First-principles data

Within r²SCAN ΔSCF on r²SCAN+rVV10 geometries, an N atom (in C2H10N3Si; bonded to 2 H and N) of the adsorbed product of the step N-SiH(NMe2)2* + N2H4 → N-SiH(NMe2)(NHNH2)* + HNMe2 (earlier: SiH(NMe2)3 binds at N-H and loses NMe2 as HNMe2) on β-Si₃N₄(0001) (6.0 NH₂/nm², 6.0 NH/nm²) (surface concentration Γ = 0.67 nm⁻²) (remark: its lab check passed, but had no case like this; the product may have lower forms) is found to have a binding energy E_b of the nitrogen 1s level with respect to the vacuum level of the surface without adsorbates (calibrated to one measured line) of 403.79 eV, a N 1s CLS relative to the substrate component of 3.37 eV, a N 1s core-level shift excluding final-state screening, relative to the same line of the substrate of 2.06 eV and a final-state (screening) contribution to the N 1s binding energy shift from the substrate line of 1.31 eV.

A surface N atom (bonded to 2 H and Al, and to Ga of the adsorbate; donating 2 H bonds to N; 0.1 Å above the adsorbate-free surface's top heavy atom) beside intact adsorbed GaMe3 on AlN(101̄0) with one NH₂ on each surface Al atom and one H on each surface N atom (surface concentration Γ = 1.08 nm⁻²) was studied in r²SCAN ΔSCF on r²SCAN+rVV10 geometries (remark: its lab check passed, but had no case like this), where its binding energy E_b of the nitrogen 1s level with respect to the vacuum level of the surface without adsorbates (calibrated to one measured line) equals 402.55 eV, its N 1s CLS relative to the substrate component equals 1.68 eV, its N 1s core-level shift excluding final-state screening, relative to the same line of the substrate equals 0.85 eV and its final-state (screening) contribution to the N 1s binding energy shift from the substrate line equals 0.83 eV.

Within HSE06 ΔSCF on r²SCAN+rVV10 geometries, an N atom (bonded to 2 H and N, and to Hf of the surface; one of 2 alike) of intact adsorbed N2H4 on amorphous HfO2 with 6.7 F per nm² (coverage 0.84 per nm²) (remark: its lab check passed, but had no case like this; one small patch, and a learned potential made the glass; the surface is metastable, as it has a lower form; a bond of the surface opens) is found to have a binding energy E_b of the nitrogen 1s level with respect to the vacuum level of the surface without adsorbates (calibrated to one measured line) of 407.56 eV.